Computed values

thermal ALD of NiSi on Ni/Si-terminated NiSi(111) from NiCl2, then SiCl4, then H2, doses: 10 Pa for 2 s then 100 Pa for 10 s then 100 Pa for 10 s, with 5 s purges by a mean-field microkinetic model on rev-vdW-DF2 (worse than guessing on published processes) (remark: this model missed its lab check; growth from the precursor alone may be false; self-limited growth, off the film's composition; growth may be false, as a reactant would probably just condense) -> net Ni growth per cycle (200 °C) 3.2 atoms/nm², net Si growth per cycle (200 °C) 0.00 atoms/nm²
thermal ALD of NiSi2 on Si-terminated NiSi2(111) using Ni(Me-amd)2 followed by SiH3N(CH3)2, doses: 10 Pa for 2 s then 100 Pa for 10 s, with 5 s purges, Me-amd: N,N'-dimethylacetamidinate by a mean-field microkinetic model on r2SCAN+rVV10//rev-vdW-DF2 (worse than guessing on published processes) (remark: this model missed its lab check; growth from the precursor alone may be false; the precursor already loosens a ligand as it lands; the model has no sink for the precursor's carbon, so any that stays limits growth; saturation is unsure, as dense layers rebuild the surface; unlimited, CVD-like growth from an endless supply of gas, with solid C favoured; the amount may depend on the film's assumed reach) -> net Ni growth per cycle (300 °C) 43 atoms/nm², net Si growth per cycle (300 °C) 86 atoms/nm², net Ni growth per cycle (400 °C) 53 atoms/nm², net Si growth per cycle (400 °C) 110 atoms/nm²
Ni2Si thermal ALD (NiCl2 → Si2Cl6 → H2) on Ni-terminated delta-Ni2Si(100) (b < a < c), doses: 10 Pa for 2 s then 100 Pa for 10 s then 100 Pa for 10 s, with 5 s purges by a mean-field microkinetic model on rev-vdW-DF2 (worse than guessing on published processes) (remark: this model missed its lab check; growth from the precursor alone may be false; self-limited growth; growth may be false, as a reactant would probably just condense) -> net Ni growth per cycle (100 °C) 1.6 atoms/nm², net Si growth per cycle (100 °C) 0.64 atoms/nm²